wurtzite AlN in P63mc, Ti on Al's site, charge -1, spin 1, about C3v symmetry, nucleus: Al with 4 N at 1.89 to 1.93 Å, 4.73 Å from the atom with the most spin by r2SCAN on HSE06 geometries (remark: the isotropic part lacks core polarization) => isotropic ²⁷Al hyperfine coupling a -0.39 MHz, axial ²⁷Al hyperfine coupling b (A∥ = a + 2b) 0.09 MHz
α-aluminum oxide in R-3c, no. 167, hafnium dopant on an aluminum site complexed with interstitial hydrogen, charge -1, spin 1/2, about C1 symmetry, nucleus: Al with 6 O at 1.83 to 1.98 Å, 3.66 Å from the atom with the most spin by HSE06 (remark: the isotropic part lacks core polarization) => isotropic ²⁷Al hyperfine coupling a 20.6 MHz, axial ²⁷Al hyperfine coupling b (A∥ = a + 2b) 0.84 MHz